DFT results

Calculations on TaSiCSn [R3m] with AM05 yield a density of states within about 0.2 eV of the Fermi energy of 0.762 states/eV per atom and a mean Fermi velocity ⟨v_F⟩ of 3.360 10⁵ m/s.
Calculations on CuWNbTa [P4mm] with LDA+SOC yield a density of states within about 0.2 eV of the Fermi energy of 0.860 states/eV per atom and a mean Fermi velocity ⟨v_F⟩ of 3.146 10⁵ m/s.
Calculations on GaAg3La2 [Cm] with AM05 yield a density of states within about 0.2 eV of the Fermi energy of 0.747 states/eV per atom.
With LAK, we obtain for VW2Si6 [C222] a density of states within about 0.2 eV of the Fermi energy of 0.252 states/eV per atom.
With LDA, we obtain for MoYRa2O6 [Fm-3m] (biaxially strained by +1.5% in the (001) plane, cell otherwise fixed) a density of states within about 0.2 eV of the Fermi energy of 0.376 states/eV per atom.
Calculations on SnCuPd2 [I4/mmm] (-4.5% isotropic strain within the (010) plane) with r2SCAN+SOC yield a density of states within about 0.2 eV of the Fermi energy of 0.313 states/eV per atom, a mean Fermi velocity ⟨v_F⟩ of 9.819 10⁵ m/s, an E_strain of 22.10 meV/atom and a half-trace of the in-plane stress tensor (compression negative) of -5.323 GPa.
With AM05, we obtain for NiZnHf [I4mm] a density of states within about 0.2 eV of the Fermi energy of 0.628 states/eV per atom and a mean Fermi velocity ⟨v_F⟩ of 2.495 10⁵ m/s.
With LDA, we obtain for CoIrSi4 [R-3m] a density of states within about 0.2 eV of the Fermi energy of 0.335 states/eV per atom.
With LDA, we obtain for V4C3 [C2/m] a density of states within about 0.2 eV of the Fermi energy of 0.580 states/eV per atom.
In experiments on SnMnCo2 (Fm-3m), the ordered moment is 4 μB (L2_1, for Mn). Calculations on full-Heusler SnMnCo2 with r2SCAN+rVV10 yield a density of states within about 0.2 eV of the Fermi energy of 0.407 states/eV per atom, a mean Fermi velocity ⟨v_F⟩ of 5.050 10⁵ m/s, an electron spin polarization in an energy window around E_F of 24.96 % and a maximum spin magnetic moment on a single atom of 3.439 Bohr magnetons.
With WC, we obtain for RhLi2Sb [F-43m] a density of states within about 0.2 eV of the Fermi energy of 0.471 states/eV per atom, a mean Fermi velocity ⟨v_F⟩ of 6.700 10⁵ m/s, a Voigt–Reuss–Hill shear modulus of 35.75 GPa, a Young's modulus E in the Hill approximation of 94.58 GPa, a second-order elastic constant C11 of 108.6 GPa and a second-order elastic constant C12 of 78.99 GPa.
With HSE06, we obtain for Sn2HfSc3N2 [P3m1] a density of states within about 0.2 eV of the Fermi energy of 0.293 states/eV per atom.
With vdW-DF-C09, we obtain for lanthanum trialuminide [Pmmn] a density of states within about 0.2 eV of the Fermi energy of 0.353 states/eV per atom.
With HSE06, we obtain for SrZrRh2 [P4/mmm] a density of states within about 0.2 eV of the Fermi energy of 0.352 states/eV per atom, a mean Fermi velocity ⟨v_F⟩ of 6.026 10⁵ m/s, a Voigt–Reuss–Hill shear modulus of 41.30 GPa, a Young's modulus E in the Hill approximation of 108.7 GPa, a second-order elastic constant C11 of 182.5 GPa and a second-order elastic constant C12 of 68.25 GPa.
With r2SCAN, we obtain for Sn2KRbSb2 [P4mm] a density of states within about 0.2 eV of the Fermi energy of 0.443 states/eV per atom.
Calculations on Sr2MgAlIn2 [Cm] (+0.75% uniaxial strain along [010]) with r2SCAN+D3(BJ) yield a density of states within about 0.2 eV of the Fermi energy of 0.378 states/eV per atom, an E_strain of 0.397 meV/atom and a uniaxial normal stress (compression negative) of 0.546 GPa.
Calculations on RhV4 [I4/m] with r2SCAN+SOC yield a density of states within about 0.2 eV of the Fermi energy of 0.696 states/eV per atom.
Calculations on RhTa [Pmma] with WC yield a density of states within about 0.2 eV of the Fermi energy of 0.949 states/eV per atom and a mean Fermi velocity ⟨v_F⟩ of 4.171 10⁵ m/s.
With r2SCAN, we obtain for CdBa4 [I4/m] a density of states within about 0.2 eV of the Fermi energy of 1.166 states/eV per atom.
With HSE12s, we obtain for ZnNiPdCa2 [Imm2] a density of states within about 0.2 eV of the Fermi energy of 0.343 states/eV per atom.
With HISS, we obtain for Al3MoZr4 [I4/mmm] a density of states within about 0.2 eV of the Fermi energy of 0.458 states/eV per atom.
With HSE06, we obtain for Pt2Nb3V3 [R32] (remark: doubtful: the average over energy may be far from the value at the Fermi level itself, and can even change the other way) a density of states within about 0.2 eV of the Fermi energy of 1.023 states/eV per atom.
With SCAN, we obtain for Ga2Sb [P63/mmc] (+2.4% uniaxial strain along [0001]) a density of states within about 0.2 eV of the Fermi energy of 0.391 states/eV per atom and a uniaxial normal stress (compression negative) of 0.495 GPa.
Calculations on W2P3 [P-6m2] with PBEsol yield a density of states within about 0.2 eV of the Fermi energy of 0.242 states/eV per atom, a Voigt–Reuss–Hill shear modulus of 97.91 GPa, a Young's modulus E in the Hill approximation of 251.3 GPa, a second-order elastic constant C11 of 281.8 GPa, a second-order elastic constant C12 of 85.81 GPa and a second-order elastic constant C13 of 160.6 GPa.
Calculations on Y3AgAl5 [P-62m] with PBEsol yield a density of states within about 0.2 eV of the Fermi energy of 0.374 states/eV per atom, a Voigt–Reuss–Hill shear modulus of 57.58 GPa, a Young's modulus E in the Hill approximation of 140.5 GPa, a second-order elastic constant C11 of 145.5 GPa, a second-order elastic constant C12 of 47.31 GPa and a second-order elastic constant C13 of 57.33 GPa.
Calculations on Cu3ZnLa2 [Pmm2] with r2SCAN yield a density of states within about 0.2 eV of the Fermi energy of 0.639 states/eV per atom, an intraband plasma frequency ω_p (isotropic average) of 4.586 eV and a direction-averaged resistivity scaling figure of merit (ρ_0λ) of 13.86 10⁻¹⁶ Ω m².
Calculations on Hf2Zr3Rh [R-3m] (on the lattice of Hf2Ti3Rh) with r2SCAN yield a density of states within about 0.2 eV of the Fermi energy of 0.897 states/eV per atom, an intraband plasma frequency ω_p (isotropic average) of 3.660 eV, a basal-plane Drude plasma energy ħω_p of 3.457 eV, an unscreened plasma frequency along c of 4.036 eV, a direction-averaged resistivity scaling figure of merit (ρ_0λ) of 14.14 10⁻¹⁶ Ω m² and a ρλ perpendicular to the c-axis of 15.69 10⁻¹⁶ Ω m².
Calculations on PdPtSr2 [Fm-3m] (at the lattice parameters of Ca2PtPd) with OFR2 yield a density of states within about 0.2 eV of the Fermi energy of 0.139 states/eV per atom.
With LDA, we obtain for Zn2Au2MgBa [P-3m1] a density of states within about 0.2 eV of the Fermi energy of 0.513 states/eV per atom.
With PBEsol, we obtain for AlAuZr [P6_3/mmc] a density of states within about 0.2 eV of the Fermi energy of 0.847 states/eV per atom, a Voigt–Reuss–Hill shear modulus of 50.03 GPa, a Young's modulus E in the Hill approximation of 133.3 GPa, a second-order elastic constant C11 of 250.7 GPa, a second-order elastic constant C12 of 90.72 GPa and a second-order elastic constant C13 of 116.7 GPa.
With LAK, we obtain for MgHfIr2 [Fm-3m] a density of states within about 0.2 eV of the Fermi energy of 0.047 states/eV per atom.
Calculations on Mo4Nb3Ta [Pmm2] with PBEsol yield a density of states within about 0.2 eV of the Fermi energy of 1.000 states/eV per atom, a Voigt–Reuss–Hill shear modulus of 37.58 GPa, a Young's modulus E in the Hill approximation of 106.8 GPa, a ν_H of 0.422, a longitudinal wave velocity of the polycrystalline aggregate of 5.136 km/s and an isotropic aggregate V_S of 1.891 km/s.